Computed values

rev-vdW-DF2 predicts that SiHCl$_2$ on Si-terminated tetragonal MoSi$_2$(112) with 6.5 preadsorbed Br atoms per nm² (slab cell with a surface area of 1.24 nm²) (remark: the surface itself rearranges; the layer rearranges into a higher form than its reference, and a lower one may exist; the layer has a lower arrangement that the search missed) has a shortest bond from adsorbate Si to surface Mo of 2.51 Å, a shortest bond from adsorbate Si to surface Si of 2.55 Å, a shortest bond from adsorbate H to surface Si of 1.65 Å, a longest Cl-Si bond length within the adsorbate of 2.08 Å and a Si-H bond length within the adsorbate of 1.73 Å.